formula; space group; theory; mean electron effective mass [m_e]
NaHClBr; Cm, no. 8; AM05; 0.43
ordered Sc0.2In0.6Al0.2N; R3m, no. 160; r2SCAN+D3(BJ); 0.16